{"formula": "tetragonal HgS", "sg": "P4_2/mnm", "xc": "r²SCAN+rVV10", "interband ε2 (0.5 eV)": 3.0, "interband ε2 (0.75 eV)": 2.9, "interband ε2 (1 eV)": 2.8, "interband ε2 (1.25 eV)": 2.7, "interband ε2 (1.5 eV)": 2.7, "interband ε2 (2 eV)": 2.8}
{"formula": "Zr2CoSb", "sg": "P21/m", "xc": "r²SCAN", "volume [Å³/atom]": 20.0}